Calculated properties

monoclinic CeBePuN$_{3}$ (space group P2$_{1}$/m, #11) / r2SCAN / average net Bader charge per Ce atom: 1.93 e / average net Bader charge per Be atom: 1.69 e / average net Bader charge per Pu atom: 1.93 e / average net Bader charge per N atom: -1.85 e
orthorhombic RbNaMo$_{3}$O$_{10}$ (space group Pnma, #62) / r²SCAN shifted to the HSE06 gap / refractive index at 589 nm for light polarized along a: 2.10 / index of refraction for b-polarized light (589 nm): 2.07 / index of refraction along c at a wavelength of 589 nm: 2.07
rhombohedral Pb$_{9}$As$_{4}$S$_{15}$ (space group R3m, #160) / r²SCAN+rVV10 shifted to the HSE06 gap / computed offset of the absorption onset above the band gap: 0.13 eV / threshold energy for direct absorption of 10 per micrometer: 2.52 eV / direct absorption coefficient at 589 nm: 0.00 per μm / ideal solar cell efficiency for a 0.5 μm thick absorber with direct absorption only: 15.1 %
monoclinic In$_{6}$I$_{5}$Cl (space group C2/m, #12) / r²SCAN+rVV10 / electric field gradient (EFG) V$_{zz}$ at chlorine nuclei: -2.55 ×10²¹ V/m² / EFG asymmetry parameter η at the Cl site: 0.71 / Cl quadrupolar coupling magnitude: 5.04 MHz / maximum chlorine nuclear quadrupole resonance (NQR) frequency: 2.72 MHz
monoclinic Na$_{3}$CeSb$_{2}$S$_{6}$ (space group C2/m, #12) / r2SCAN / average Bader volume of Na: 9.6 Å3 / average Bader volume of Ce: 20.3 Å3 / average Bader volume of Sb: 20.3 Å3 / average Bader volume of S: 32.1 Å3
monoclinic Rb$_{2}$PuZrTe$_{4}$ (space group P2/m, #10) / r²SCAN+rVV10 / Fermi-level density of states: 0.48 per eV per atom
orthorhombic TiNiRhPd (space group Pmmm, #47) / r2SCAN / net magnetization: 0.16 μ_B/atom
tetragonal CePdAl$_{3}$ (space group I4mm, #107) / r2SCAN / PDOS(E$_{F}$) of cerium 5d orbitals per eV per atom of Ce: 0.81 / PDOS(E$_{F}$) of cerium 4f orbitals per eV per atom of Ce: 1.49 / PDOS(E$_{F}$) of palladium 4d orbitals per eV per atom of Pd: 0.16 / PDOS(E$_{F}$) of aluminum 3p orbitals per eV per atom of Al: 0.31